{"compound": "Sc2Co2In", "space_group": "P4/mbm", "method": "r2SCAN", "electron group velocity at the Fermi surface [10⁵ m/s]": 2.72}
{"compound": "PaRuSn", "space_group": "P-62m, hexagonal", "method": "r2SCAN", "electron group velocity at the Fermi surface [10⁵ m/s]": 2.53}
{"compound": "Th3Pt4", "space_group": "I-43d, cubic", "method": "r2SCAN", "electron group velocity at the Fermi surface [10⁵ m/s]": 4.44}
{"compound": "La6RuPt", "space_group": "P2_1/m, monoclinic", "method": "r2SCAN", "electron group velocity at the Fermi surface [10⁵ m/s]": 2.03}
{"compound": "Pa3Ni6Ga5", "space_group": "Immm, orthorhombic", "method": "r2SCAN", "electron group velocity at the Fermi surface [10⁵ m/s]": 2.93}
{"compound": "V3Sn", "space_group": "Cmcm, orthorhombic", "method": "r2SCAN", "electron group velocity at the Fermi surface [10⁵ m/s]": 2.57}
{"compound": "Hf6FeBi2", "space_group": "P-62m", "method": "r2SCAN", "electron group velocity at the Fermi surface [10⁵ m/s]": 3.19}
{"compound": "Ta6NbGe", "space_group": "Pmm2", "method": "r2SCAN", "electron group velocity at the Fermi surface [10⁵ m/s]": 2.58}